Q: What does r²SCAN give for a Ga atom (bonded to 4 O; 3.85 Å from the defect) at an O vacancy (charge +2; the missing O was bonded to 2 Ga and 1 Zn; nearest metals Ga at 1.9 Å, Ga at 2.0 Å, Zn at 2.7 Å, Zn at 2.8 Å and Zn at 3.2 Å) in a-InGaZnO₄ (cooling rate 3 K/ps) (remark: such values missed their lab check; a learned potential made the glass)?
A: The ⁷¹Ga quadrupolar coupling constant C_Q is -17.1 MHz and the quadrupolar asymmetry parameter ηQ is 0.52.

Task: estimate the PBEsol ΔSCF on r²SCAN+rVV10 geometries result for an O atom (in Cl3H2HfO2Y; bonded to Hf and Y) of the adsorbed product of the step Y-O-H* + HfCl4 → Y-O-HfCl3* + HCl (earlier: YCp3 binds at O-H and loses Cp as CpH, then H2O replaces the grafted group's Cp with OH, releasing CpH (twice)) on α-cristobalite SiO₂(101) with 4.9 Q³ silanols/nm² (coverage 0.61 × 10¹⁴ cm⁻²) (remark: not checked against measurements; one OH had gained or lost an atom beforehand, which the equation doesn't show; the product may have lower forms).
Answer: oxygen 1s core-electron binding energy shift (ΔCEBE) from O bonded to 2 H in gaseous H₂O -3.63 eV